Simulation summary

| Compound | Theory | Shortest bond from adsorbate Al to surface Ni [Å] | Shortest bond from adsorbate Al to surface Al [Å] | Shortest bond from adsorbate Cl to surface Al [Å] | Longest Al-Cl bond length within the adsorbate [Å] |
|---|---|---|---|---|---|
| AlCl3 on Al/Ni-terminated NiAl(110) | rev-vdW-DF2 | 2.33 | 3.09 | 2.48 | 2.27 |